First-principles data

Q: What does DFT (r2SCAN) give for monoclinic GeO6Te2 (P2_1)?
A: The formation energy is -1.27 eV/atom.

Task: estimate the DFT (PBEsol) result for Hf2AuN (P63/mmc).
Answer: formation energy -1.18 eV/atom

Q: What does DFT (r2SCAN) give for tetragonal ThIrPd2 intermetallic (P4/mmm)?
A: The formation energy is -0.82 eV/atom.

Q: What does DFT (r2SCAN) give for C16 RhZr2?
A: The formation energy is -0.58 eV/atom.

Q: What does r²SCAN+rVV10 give for trigonal cesium tungsten sulfide (Cs2WS4) (P3m1)?
A: The formation energy is -1.11 eV/atom.

Task: estimate the vdW-DF3-opt2 result for orthorhombic SSe2Y (Cmcm).
Answer: formation energy -1.40 eV/atom

Task: estimate the DFT (r2SCAN) result for cubic lithium nickel silicide (Li2NiSi) (F-43m).
Answer: formation energy -0.34 eV/atom

Q: What does DFT (r2SCAN) give for monoclinic copper cobalt sulfide (CuCoS4) (P2_1/c)?
A: The formation energy is -0.31 eV/atom.

Task: estimate the DFT (r2SCAN) result for Zr2Ni3Pt3 (P-6m2).
Answer: formation energy -0.78 eV/atom

Task: estimate the hybrid DFT (HSE06) result for cubic potassium thallium antimonide (K2TlSb) (Fm-3m).
Answer: formation energy -0.26 eV/atom

Task: estimate the r²SCAN+rVV10 result for trigonal CsF6InSi (P3m1).
Answer: formation energy -3.12 eV/atom

Q: What does r²SCAN+rVV10 give for trigonal Ag3BH4K2 (P3)?
A: The formation energy is -0.21 eV/atom.

Task: estimate the DFT (r2SCAN) result for monoclinic ordered Li3InAs0.5P1.5 (C2) (no spin).
Answer: formation energy -0.72 eV/atom

Q: What does r²SCAN+rVV10 give for inverse perovskite NSbSr3?
A: The formation energy is -1.17 eV/atom.

Task: estimate the DFT (PBEsol) result for tetragonal BaPdAl3 intermetallic (I4mm).
Answer: formation energy -0.48 eV/atom

Q: What does r²SCAN+rVV10 give for orthorhombic H4NO3V (Pbcm)?
A: The formation energy is -1.39 eV/atom.
As measured, H4NO3V (Pbcm) has a formation enthalpy of -1053.1 kJ/mol, or -1.2127 eV/atom (298 K).